Calculated properties

At the r²SCAN level, the TaW3B4 (100) surface (Cm) (remark: on the first side of (100), N next to Ta, H to B and Ta) shows a NH3 dissociation barrier relative to the adsorbed molecule at the r2SCAN level of 1.36 eV, a r2SCAN E_act for surface dissociation of NH3 (gas-phase initial state) of 0.26 eV, an E_FS(NH3 dissociation, adjacent fragments, r²SCAN) of -0.20 eV and a r2SCAN TS energy for NH3 dissociation relative to the gas-phase molecule and clean surface of 0.26 eV.
According to r²SCAN, the (120) surface of La4SnBiON (Pmn21) (remark: on (120), N next to La, H to La and N) has a NH3 dissociation barrier relative to the adsorbed molecule at the r2SCAN level of 0.81 eV and a r2SCAN TS energy for NH3 dissociation relative to the gas-phase molecule and clean surface of -0.16 eV.
According to r²SCAN, the Mo7Se8 (10-11) surface (P3_1) (remark: on the second side of (10−11), next to Mo) has a NH3 dissociation barrier relative to the adsorbed molecule at the r2SCAN level of 0.98 eV, a r2SCAN TS energy for NH3 dissociation relative to the gas-phase molecule and clean surface of -0.43 eV and an E_FS(NH3 dissociation, adjacent fragments, r²SCAN) of -0.95 eV.
At the r²SCAN level, the orthorhombic zinc tin nitride (120) surface (Pna2_1) (remark: on (120), N next to Sn, H to N) shows a NH3 dissociation barrier relative to the adsorbed molecule at the r2SCAN level of 0.07 eV, a r2SCAN TS energy for NH3 dissociation relative to the gas-phase molecule and clean surface of -1.31 eV and an E_FS(NH3 dissociation, adjacent fragments, r²SCAN) of -2.03 eV.
At the r²SCAN level, the Th4Ge3Bi (010) surface (Cmcm) (remark: on (010), N next to Th, H to Bi and Th) shows a NH3 dissociation barrier relative to the adsorbed molecule at the r2SCAN level of 2.02 eV, a r2SCAN E_act for surface dissociation of NH3 (gas-phase initial state) of 1.16 eV and a r2SCAN TS energy for NH3 dissociation relative to the gas-phase molecule and clean surface of 1.16 eV.
At the r²SCAN level, the thorium diarsenide (001) surface (P2_1/m) (remark: on (001), N next to Th, H to As and Th) shows a NH3 dissociation barrier relative to the adsorbed molecule at the r2SCAN level of 1.46 eV, a r2SCAN E_act for surface dissociation of NH3 (gas-phase initial state) of 0.46 eV and a r2SCAN TS energy for NH3 dissociation relative to the gas-phase molecule and clean surface of 0.46 eV.
At the r²SCAN level, the CaTaN2 (10-14) surface (R-3m) (remark: on (10−14), N next to Ca, H to Ca and N) shows a NH3 dissociation barrier relative to the adsorbed molecule at the r2SCAN level of 0.47 eV and a r2SCAN TS energy for NH3 dissociation relative to the gas-phase molecule and clean surface of -0.14 eV.
According to r²SCAN, the Sm2HfN3 (010) surface (Fddd) (remark: on (010), N next to Sm, H to N and Sm) has a NH3 dissociation barrier relative to the adsorbed molecule at the r2SCAN level of 0.35 eV and a r2SCAN TS energy for NH3 dissociation relative to the gas-phase molecule and clean surface of -0.32 eV.
At the r²SCAN level, the LaCo2AsN (112) surface (Cmcm) (remark: on (112), nearest to La and N) shows a NH3 dissociation barrier relative to the adsorbed molecule at the r2SCAN level of 0.79 eV, a r2SCAN TS energy for NH3 dissociation relative to the gas-phase molecule and clean surface of -0.04 eV and an E_FS(NH3 dissociation, adjacent fragments, r²SCAN) of -0.33 eV.
According to r²SCAN, the (101) surface of HfNi14Si (P4/mmm) (remark: on the HfNi7 side of (101), N next to Hf, H to Hf and Ni) has a NH3 dissociation barrier relative to the adsorbed molecule at the r2SCAN level of 0.74 eV and a r2SCAN TS energy for NH3 dissociation relative to the gas-phase molecule and clean surface of -0.65 eV.
According to r²SCAN, the UHf3C4 (201) surface (Pmmm) (remark: on (201), N next to U, H to C and U) has a NH3 dissociation barrier relative to the adsorbed molecule at the r2SCAN level of 0.80 eV and a r2SCAN TS energy for NH3 dissociation relative to the gas-phase molecule and clean surface of -0.06 eV.
According to r²SCAN, the (11-20) surface of Y2Mg2Si2Te (R3m) (remark: on (11−20), N next to Y, H to Si and Y) has a NH3 dissociation barrier relative to the adsorbed molecule at the r2SCAN level of 1.05 eV and a r2SCAN TS energy for NH3 dissociation relative to the gas-phase molecule and clean surface of -0.26 eV.
At the r²SCAN level, the (10-10) surface of ScSe (P63/mmc) (remark: on (10−10), next to Sc) shows a NH3 dissociation barrier relative to the adsorbed molecule at the r2SCAN level of 0.96 eV, a r2SCAN TS energy for NH3 dissociation relative to the gas-phase molecule and clean surface of -0.13 eV and an E_FS(NH3 dissociation, adjacent fragments, r²SCAN) of -3.28 eV.
According to r²SCAN, the Ba2CuO3 (100) surface (Immm) (remark: on (100), nearest to O) has a NH3 dissociation barrier relative to the adsorbed molecule at the r2SCAN level of 0.25 eV, a r2SCAN TS energy for NH3 dissociation relative to the gas-phase molecule and clean surface of -0.27 eV and an E_FS(NH3 dissociation, adjacent fragments, r²SCAN) of -0.34 eV.
According to r²SCAN, the ZrCoAs (210) surface (Pnma) (remark: on (210), N next to Zr, H to Co and Zr) has a NH3 dissociation barrier relative to the adsorbed molecule at the r2SCAN level of 0.97 eV, a r2SCAN TS energy for NH3 dissociation relative to the gas-phase molecule and clean surface of -0.29 eV and an E_FS(NH3 dissociation, adjacent fragments, r²SCAN) of -1.79 eV.
According to r²SCAN, the La24OTe45I (001) surface (Cm) (remark: on the OTe10I side of (001), N next to La, H to La and O) has a NH3 dissociation barrier relative to the adsorbed molecule at the r2SCAN level of 0.53 eV and a r2SCAN TS energy for NH3 dissociation relative to the gas-phase molecule and clean surface of -0.56 eV.